{"formula": "Ru3RhAl4", "sg": "No. 139", "case": "V(Rh) (q = 0) center, cell size N_atoms = 40", "xc": "r2SCAN meta-GGA", "mean radial displacement of the defect's first coordination shell (positive outward) [angstrom]": 0.013, "maximum atomic displacement in the host lattice [angstrom]": 0.020}